| Crystal | Space group | System | Theory | Remark | Result |
|---|---|---|---|---|---|
| ordered In₀.₅Al₁.₅O₃ | R3, rhombohedral | neutral Li interstitial (Liᵢ), 40-atom cell | PBEsol | - | largest shift of a host atom 0.239 Å |
| (112̄0) ordered Ga₀.₅Al₀.₅As surface | P3m1, trigonal | 8.0 Å film | PBEsol | - | ionization energy 5.38 eV |
| Ga₂Al₃P₂As₃ | Imm2, orthorhombic | - | PET-OMat-S+D3(BJ) (machine-learned potential) | - | lowest optical phonon at the zone centre (negative if imaginary) 63.92 cm⁻¹ |
| (010) ordered Hf₀.₅Zr₀.₅N surface | C2/m, monoclinic | 6.4 Å film | PET-OMat-S (machine-learned potential) | - | surface energy 1.90 J/m2 |
| ZrTe5 | - | sheet | HSE06 | doubtful: the step to a band edge, which was taken from another method's bands, may not hold here | calculated band gap 0.00 eV |
| (110) Ti₂CN surface | P4/mmm, tetragonal | 8.6 Å film | PBEsol | - | work function 3.62 eV |
| ordered Ba₀.₅Ca₀.₅Al₄ | Cmmm, orthorhombic | K-on-Ba substitution (KBa), 1 in 4 | WC | - | density of states within about 0.4 eV of the Fermi level 0.287 states/eV per atom |
| GeSi2O6 | C2 | H substituting for O (site 2 of 3), 16.7% H | PBE | - | lattice constant a 9.881 Å; lattice constant b 5.029 Å; lattice constant c 5.961 Å; mean distance from the doped site to its 2 nearest neighbours 2.012 Å; change in volume per atom 15.97 % |
| Cd3HgSTe2Se | Cm | - | PBEsol | - | mean distance from Te to its 4 nearest neighbours 2.784 Å; mean distance from Se to its 4 nearest neighbours 2.665 Å |
| spinel Ge₃N₄ | - | In-on-Ge substitution (InGe) (4-fold site), 1 in 12 | PET-OMat-S+D3(BJ) (machine-learned potential) | - | substitution energy 1.77 eV |
| OsFeNi₂B₄ | Pm, monoclinic | - | MS2 | doubtful: it includes the strain energy of another functional's geometry | energy of mixing from OsFe3B4 and OsNi3B4 in the Pm structure 16.64 meV/atom |
| (0001) TaMo₄ surface | R3̄m, rhombohedral | 9.1 Å film | PBE | - | density of states within about 0.2 eV of the Fermi level 0.783 states/eV per atom |
| In3Ga2P2As3 | R3m | - | PBEsol | - | lattice constant a 4.123 Å; lattice constant c 50.72 Å |
| B2SbAs | P-4m2 | neutral As-on-B antisite, 32-atom cell | HSE06 | - | calculated gap between filled and empty levels 0.325 eV |
| Ti₂FeCo | P4/mmm, tetragonal | Mn-on-Co substitution (MnCo), 25% Mn | LDA | - | density of states within about 0.4 eV of the Fermi level 0.721 states/eV per atom; net spin moment of the cell 0.014 μB; largest spin moment on one atom 0.005 μB |
| (010) Y₂HfGeO₇ surface | Cm, monoclinic | 9.3 Å film | MACE-MPA-0 (machine-learned potential) | - | surface energy 1.19 J/m2 |